Calculated properties

Crystal & Space group & Case & Theory & Remark & Result & measured \\
\hline
Hf$_{3}$GeO$_{8}$ & I$\bar{4}$2m & - & r²SCAN & - & bulk modulus 229 GPa & - \\
KPrSiSe4 & P21 & - & r²SCAN & - & density 4.21 g/cm³; energy above competing phases -43 meV/atom & KPrSiSe4 (monoclinic): density = 4.357 g/cm³ (single crystal, calculated from X-ray cell) \\
SbSe$_{2}$ (1 0 2) surface & Cmc2$_{1}$ & - & r²SCAN+rVV10 & - & surface energy 0.34 J/m² & - \\
NbRb$_{3}$O$_{4}$ & Pnma & - & Boltzmann equation in r²SCAN & - & mean width of the phonons, as a share of their frequency, at 300 K by the Boltzmann equation in r2SCAN 13.28 % & - \\
CaBa$_{2}$O$_{3}$ & P$\bar{3}$m1 & - & G₀W₀@r²SCAN & - & calculated excess of the least direct gap over the band gap by G0W0, before the exciton 0.13 eV & - \\
KYGeS4 & P21, monoclinic & - & r²SCAN & - & electronic permittivity by r2SCAN 4.35 & - \\
Al$_{3}$LaSrO$_{7}$ & Cmm2 & - & r²SCAN & - & calculated band gap 5.10 eV & - \\
LaSbS3 & Pnma & - & r²SCAN+rVV10 & without LO-TO splitting & top optical phonon 321 cm⁻¹ & - \\
Al5As3Se3 & Pmm2 & - & HSE06 & - & lattice thermal conductivity in its best direction at 300 K by the Boltzmann equation in HSE06 23.23 W/(m K) & - \\
Cs2Zn3F8 & C2/m & - & r²SCAN & - & energy of formation -2.71 eV per atom & - \\
Mo$_{2}$CaO$_{4}$ & Fd$\bar{3}$m & - & r²SCAN+U+rVV10 & - & bulk modulus 151 GPa & - \\
Fe$_{2}$MgCu$_{3}$O$_{8}$ & C2/m & - & r²SCAN+U & - & net moment 0.36 μB per atom & - \\
In$_{3}$AgSb$_{2}$Te$_{2}$ & P$\bar{4}$m2 & - & HSE06, on the structure from HSEsol & - & electronic permittivity in HSE06 10.91 & - \\
Sc$_{2}$YN$_{3}$ & P$\bar{3}$m1 & - & HSE06 & - & lattice thermal conductivity along a at 300 K by the Boltzmann equation in HSE06 16.77 W/(m K); lattice thermal conductivity along b at 300 K by the Boltzmann equation in HSE06 16.77 W/(m K); lattice thermal conductivity along c at 300 K by the Boltzmann equation in HSE06 15.06 W/(m K); free path beyond which half of the heat is carried at 300 K by the Boltzmann equation in HSE06 36.8 nm; mean lattice thermal conductivity with one isotope of each element at 300 K by the Boltzmann equation in HSE06 16.20 W/(m K); share of the heat-carrying phonons' scattering that is by four-phonon collisions at 300 K by the Boltzmann equation in HSE06 5.8 % & - \\
Zr$_{2}$HfN & P6$_{3}$/mmc & - & r²SCAN & - & energy of formation -0.97 eV per atom & - \\
Nb$_{5}$SrSe$_{8}$ & C2/m & - & G₀W₀@r²SCAN & - & narrowing of the bands at the Fermi level by G0W0 from r2SCAN -2 %; occupied bandwidth by G0W0 from r2SCAN 7.06 eV; quasiparticle weight Z at the Fermi level by G0W0 from r2SCAN 0.671 & - \\
iron thioindate (FeIn$_{2}$S$_{4}$) & P$\bar{3}$m1 & - & r²SCAN+rVV10 & - & volume 22.9 Å³ per atom & - \\
gamma-indium(II) selenide & - & - & r²SCAN+rVV10 & - & lattice thermal conductivity in its best direction at 300 K by the Boltzmann equation in r2SCAN 11.44 W/(m K) & - \\
α-aluminium arsenate & - & - & HSE06 & - & calculated band gap 6.32 eV & - \\
Al$_{4}$Y$_{2}$Sr$_{6}$O$_{15}$ & C2 & - & HSE06 & - & volume 14.4 Å³ per atom & - \\
AlSc$_{3}$O$_{6}$ & R$\bar{3}$ & temperature: 300, grain: 20, mass of: Sc, mass: 175.0 & Boltzmann equation in r²SCAN, with Sc's mass set to 175 & - & mean lattice thermal conductivity at 300 K by the Boltzmann equation in r2SCAN, with one element's mass changed 13.41 W/(m K); lattice thermal conductivity in its best direction at 300 K by the Boltzmann equation in r2SCAN, with one element's mass changed 14.05 W/(m K); lattice thermal conductivity in its worst direction at 300 K by the Boltzmann equation in r2SCAN, with one element's mass changed 12.12 W/(m K); ratio of the best direction's lattice thermal conductivity to the worst's at 300 K by the Boltzmann equation in r2SCAN, with one element's mass changed 1.16; mean lattice thermal conductivity with one isotope of each element at 300 K by the Boltzmann equation in r2SCAN, with one element's mass changed 13.41 W/(m K); mean width of the phonons, as a share of their frequency, at 300 K by the Boltzmann equation in r2SCAN, with one element's mass changed 1.41 % & - \\
NiZr$_{2}$ & I4/mcm & gap: HSE06 & Meep, on PBEsol & - & mask's difference in best focus between two pitches 12.5 nm; contrast of the mask's dense lines 92.4 % & - \\
Al$_{2}$GaN$_{3}$ & Cm & - & r²SCAN+rVV10 & - & density 4.29 g/cm³; energy above competing phases 6 meV/atom; cohesive energy 5.50 eV/atom & - \\
Mn$_{3}$Ni$_{2}$O$_{8}$ & C2/m & - & r²SCAN+U, with HSE06's ε∞ & - & highest vibration at Γ, with the longitudinal shift 738 cm⁻¹ & - \\
Li2SnSe3 & Cc & - & r²SCAN+rVV10 & - & density 4.05 g/cm³; energy above competing phases -7 meV/atom; cohesive energy 3.42 eV/atom & Li2SnSe3 (monoclinic): density = 4.078 g/cm³ (single crystal, calculated from X-ray cell) \\
chalcopyrite CdSiAs2 & I-42d & - & DD-RSH-CAM with spin-orbit coupling & - & calculated excess of the least direct gap over the band gap by DD-RSH-CAM 0.00 eV & - \\
Ti$_{2}$Mg$_{3}$O$_{7}$ & Cmc2$_{1}$ & - & Boltzmann equation in r²SCAN & - & share of the lattice thermal conductivity that is tunnelling between modes at 300 K by the Boltzmann equation in r2SCAN 27.84 %; ratio of the best direction's lattice thermal conductivity to the worst's at 300 K by the Boltzmann equation in r2SCAN 1.12; lattice thermal conductivity in its worst direction at 300 K by the Boltzmann equation in r2SCAN 3.60 W/(m K); mean width of the phonons, as a share of their frequency, at 300 K by the Boltzmann equation in r2SCAN 3.19 %; mean lattice thermal conductivity in r2SCAN at 300 K 3.79 W/(m K) & - \\
TiCuAgTe$_{3}$ & C2/m & - & r²SCAN+rVV10 & - & shear modulus 23 GPa; Young's modulus 59 GPa & - \\
GaInMgTe$_{4}$ & I$\bar{4}$ & - & r²SCAN+rVV10 with the gap of HSE06, with independent particles & - & highest principal refractive index at 1550 nm 2.85 & - \\
Ba7Cu5 & C2/m & - & r²SCAN & - & volume 39.6 Å³ per atom & - \\
AlGa$_{2}$Er$_{6}$ & Pnma & wavelength: 633, thickness: 10 & r²SCAN+rVV10, for the best-conducting or the mean polarisation & above a zero of ε1 at 0.76 eV that is too damped to count & energy of the lowest plasmon for the best-conducting or the mean polarisation 13.75 eV & - \\
PtNiGe$_{2}$ & P2$_{1}$/m & - & r²SCAN & - & shear modulus 65 GPa; Young's modulus 172 GPa & - \\